DFT results

- tetragonal Ti$_{2}$VIn (P4/mmm): r²SCAN maximum on-site magnetic moment 1.53 μB, magnetization 0.00 T, magnitude of the spin polarization at the Fermi level 0.00 %, energy by which FM order is favored over the best competing order -21 meV per magnetic atom
- pyrochlore Sc$_{2}$Ge$_{2}$O$_{7}$, (100) face: band alignment in G0W0 (on r2SCAN's bands) G₀W₀ ionisation potential (IP) 7.98 eV, E$_{vac}$ − E$_{CBM}$ (G_0W_0) 1.52 eV
- orthorhombic MgSiSbP (I2$_{1}$2$_{1}$2$_{1}$): r2SCANh E$_{f}$ -0.3 eV/atom
- orthorhombic HgCdOSe (Pca2$_{1}$): HSE theoretical direct band gap 0.34 eV, theoretical band gap in the presence of spin-orbit coupling 0.16 eV
- monoclinic Mn$_{16}$SbO$_{31}$ (Cm): r2SCAN+U cell volume per atom 10 Å3/atom
- tetragonal BiCoC$_{3}$O$_{3}$ (I4$_{1}$/amd), Pb at the Bi position: r2SCAN+rVV10, against HSE06's band edges distance of the deepest charge transition level from the closer band edge 0.82 eV, acceptor CTL w.r.t. VBM 0.82 eV, classical capture barrier height in the configuration coordinate diagram 0.86 eV, acceptor-related emission peak energy 1.08 eV
- tetragonal Ag$_{2}$MgGeTe$_{4}$ (I-42m): HSE06 with spin-orbit coupling where it matters, averaged at 300 K, over all directions average hole effective mass (HSE06) 0.47 mₑ
- monoclinic Sr$_{3}$Ga$_{2}$ (C2/c): r2SCAN+rVV10 shear modulus 14 GPa, modulus of elasticity in tension 36 GPa
- orthorhombic Li$_{2}$GeOS$_{2}$ (Cmc2$_{1}$): r²SCAN density ρ 2.72 g/cm³, energy above the convex hull of competing phases 35 meV atom⁻¹, E$_{coh}$ 3.99 eV/atom
- Li2TeO4 (P4122): r2SCAN+D4 E$_{f}$ -1.7 eV/atom
- cubic Sr$_{8}$Al$_{12}$PoO$_{24}$Se (P-43m): HSE magnetization M 0.0 μ_B/atom
- ErHg2Pb (P4/mmm): r2SCAN+rVV10 (remark: 4f moments left out) magnetization M 0.0 μ_B/atom
- monoclinic YZr$_{5}$N$_{4}$ (C2/m): r²SCAN compression modulus 178 GPa
- monoclinic Bi$_{7}$NiSb$_{24}$S$_{48}$ (Cm): r2SCAN+rVV10 (remark: the magnetic order is undecided) magnetization M 0.0 μ_B/atom
- NiGe(BO3)2 (R-3), neutral Ni vacancy, Ni-rich: r2SCAN+U E$_{f}$ 6.8 eV
- rhombohedral K$_{3}$AuSe$_{2}$ (R-3c): r2SCAN+rVV10 E$_{f}$ -1.1 eV/atom